Computed values

Rb3Cd2Cl2F5 [I4/mmm]
functional: DFT (r2SCAN)
Pugh's ductility index (B/G): 2.12
P-wave velocity V_P: 3.71 km/s
shear-wave speed c_s: 2.00 km/s
average sound velocity: 2.23 km/s
Debye temperature θ_D: 241 K
κ_L,min: 0.57 W/(m K)

La8As3TeSe4 [R-3m]
functional: r2SCAN+rVV10
remark: metallic, and in good metals electrons carry most of the heat
Pugh's ductility index (B/G): 1.81
P-wave velocity V_P: 4.43 km/s
shear-wave speed c_s: 2.50 km/s
average sound velocity: 2.78 km/s
Debye temperature θ_D: 268 K
κ_L,min: 0.55 W/(m K)

BaSrSn [Pnma]
functional: DFT (r2SCAN)
Pugh's ductility index (B/G): 1.86
P-wave velocity V_P: 2.74 km/s
shear-wave speed c_s: 1.54 km/s
average sound velocity: 1.71 km/s
Debye temperature θ_D: 147 K
κ_L,min: 0.27 W/(m K)

ReCoB [Pnma]
functional: DFT (r2SCAN)
remark: metallic, and in good metals electrons carry most of the heat
Pugh's ductility index (B/G): 2.52
P-wave velocity V_P: 6.28 km/s
shear-wave speed c_s: 3.20 km/s
average sound velocity: 3.59 km/s
Debye temperature θ_D: 499 K
κ_L,min: 1.5 W/(m K)

YNb2Ru2 [I4/mmm]
functional: DFT (r2SCAN)
remark: metallic, and in good metals electrons carry most of the heat
Pugh's ductility index (B/G): 3.81
P-wave velocity V_P: 5.19 km/s
shear-wave speed c_s: 2.29 km/s
average sound velocity: 2.58 km/s
Debye temperature θ_D: 283 K
κ_L,min: 0.74 W/(m K)

C12H17ClFNO [P21]
functional: r2SCAN+rVV10
Pugh's ductility index (B/G): 2.76
P-wave velocity V_P: 3.98 km/s
shear-wave speed c_s: 1.97 km/s
average sound velocity: 2.21 km/s
Debye temperature θ_D: 319 K
κ_L,min: 1.0 W/(m K)

Sr2AuAs [Fm-3m]
functional: r2SCAN+rVV10
Pugh's ductility index (B/G): 1.62
P-wave velocity V_P: 3.61 km/s
shear-wave speed c_s: 2.10 km/s
average sound velocity: 2.33 km/s
Debye temperature θ_D: 231 K
κ_L,min: 0.48 W/(m K)

Pd3Cu2Au3 [Immm]
functional: DFT (r2SCAN)
remark: metallic, and in good metals electrons carry most of the heat
Pugh's ductility index (B/G): 3.35
P-wave velocity V_P: 4.05 km/s
shear-wave speed c_s: 1.87 km/s
average sound velocity: 2.11 km/s
Debye temperature θ_D: 254 K
κ_L,min: 0.71 W/(m K)

ZrP2S6 [P42/m]
functional: DFT (r2SCAN)
Pugh's ductility index (B/G): 1.73
P-wave velocity V_P: 4.16 km/s
shear-wave speed c_s: 2.37 km/s
average sound velocity: 2.64 km/s
Debye temperature θ_D: 270 K
κ_L,min: 0.59 W/(m K)

V4W2Al3 [P-1]
functional: DFT (r2SCAN)
remark: metallic, and in good metals electrons carry most of the heat
Pugh's ductility index (B/G): 2.04
P-wave velocity V_P: 6.10 km/s
shear-wave speed c_s: 3.32 km/s
average sound velocity: 3.70 km/s
Debye temperature θ_D: 453 K
κ_L,min: 1.2 W/(m K)

La2AgZn4Ga3 [P-4m2]
functional: DFT (r2SCAN)
remark: metallic, and in good metals electrons carry most of the heat
Pugh's ductility index (B/G): 1.86
P-wave velocity V_P: 4.38 km/s
shear-wave speed c_s: 2.45 km/s
average sound velocity: 2.73 km/s
Debye temperature θ_D: 300 K
κ_L,min: 0.70 W/(m K)

Mg3In2S6 [P3m1]
functional: r2SCAN+rVV10
Pugh's ductility index (B/G): 4.43
P-wave velocity V_P: 5.09 km/s
shear-wave speed c_s: 2.12 km/s
average sound velocity: 2.40 km/s
Debye temperature θ_D: 251 K
κ_L,min: 0.64 W/(m K)

Cs2MgH4 [Pnma]
functional: DFT (r2SCAN)
Pugh's ductility index (B/G): 1.52
P-wave velocity V_P: 2.82 km/s
shear-wave speed c_s: 1.67 km/s
average sound velocity: 1.85 km/s
Debye temperature θ_D: 193 K
κ_L,min: 0.42 W/(m K)

Mg2Te3O8 [C2/c]
functional: DFT (r2SCAN)
Pugh's ductility index (B/G): 1.42
P-wave velocity V_P: 4.46 km/s
shear-wave speed c_s: 2.69 km/s
average sound velocity: 2.97 km/s
Debye temperature θ_D: 362 K
κ_L,min: 0.92 W/(m K)

BaNi3As2 [C2/m]
functional: DFT (r2SCAN)
remark: metallic, and in good metals electrons carry most of the heat
Pugh's ductility index (B/G): 2.93
P-wave velocity V_P: 3.89 km/s
shear-wave speed c_s: 1.88 km/s
average sound velocity: 2.12 km/s
Debye temperature θ_D: 240 K
κ_L,min: 0.62 W/(m K)

TiTa6Rh [Amm2]
functional: DFT (r2SCAN)
remark: metallic, and in good metals electrons carry most of the heat
Pugh's ductility index (B/G): 2.78
P-wave velocity V_P: 4.48 km/s
shear-wave speed c_s: 2.21 km/s
average sound velocity: 2.48 km/s
Debye temperature θ_D: 286 K
κ_L,min: 0.74 W/(m K)

CaLa3Zn4 [P4/mmm]
functional: DFT (r2SCAN)
remark: metallic, and in good metals electrons carry most of the heat
Pugh's ductility index (B/G): 1.70
P-wave velocity V_P: 3.79 km/s
shear-wave speed c_s: 2.18 km/s
average sound velocity: 2.42 km/s
Debye temperature θ_D: 243 K
κ_L,min: 0.52 W/(m K)

Sn4SbP2 [R-3m]
functional: r2SCAN+rVV10
remark: metallic, and in good metals electrons carry most of the heat
Pugh's ductility index (B/G): 1.65
P-wave velocity V_P: 4.02 km/s
shear-wave speed c_s: 2.33 km/s
average sound velocity: 2.58 km/s
Debye temperature θ_D: 263 K
κ_L,min: 0.57 W/(m K)

CoNi2Ga6 [P-3m1]
functional: DFT (r2SCAN)
remark: metallic, and in good metals electrons carry most of the heat
Pugh's ductility index (B/G): 2.86
P-wave velocity V_P: 4.91 km/s
shear-wave speed c_s: 2.40 km/s
average sound velocity: 2.69 km/s
Debye temperature θ_D: 326 K
κ_L,min: 0.90 W/(m K)

Sc2Mg3Au2Zn [P-4m2]
functional: DFT (r2SCAN)
remark: metallic, and in good metals electrons carry most of the heat
Pugh's ductility index (B/G): 2.09
P-wave velocity V_P: 4.35 km/s
shear-wave speed c_s: 2.35 km/s
average sound velocity: 2.62 km/s
Debye temperature θ_D: 295 K
κ_L,min: 0.72 W/(m K)

Ca3Ru4Ga4 [I-43m]
functional: DFT (r2SCAN)
remark: metallic, and in good metals electrons carry most of the heat
Pugh's ductility index (B/G): 2.32
P-wave velocity V_P: 5.07 km/s
shear-wave speed c_s: 2.65 km/s
average sound velocity: 2.97 km/s
Debye temperature θ_D: 325 K
κ_L,min: 0.78 W/(m K)

Rh3In3Ga [R-3m]
functional: DFT (r2SCAN)
remark: metallic, and in good metals electrons carry most of the heat
Pugh's ductility index (B/G): 3.24
P-wave velocity V_P: 4.62 km/s
shear-wave speed c_s: 2.16 km/s
average sound velocity: 2.44 km/s
Debye temperature θ_D: 279 K
κ_L,min: 0.74 W/(m K)

CaAu3Ga [Pa-3]
functional: DFT (r2SCAN)
remark: metallic, and in good metals electrons carry most of the heat
Pugh's ductility index (B/G): 2.30
P-wave velocity V_P: 3.02 km/s
shear-wave speed c_s: 1.59 km/s
average sound velocity: 1.77 km/s
Debye temperature θ_D: 196 K
κ_L,min: 0.48 W/(m K)

CuPd3Te6 [R3]
functional: DFT (r2SCAN)
remark: metallic, and in good metals electrons carry most of the heat
Pugh's ductility index (B/G): 4.58
P-wave velocity V_P: 3.56 km/s
shear-wave speed c_s: 1.47 km/s
average sound velocity: 1.66 km/s
Debye temperature θ_D: 170 K
κ_L,min: 0.43 W/(m K)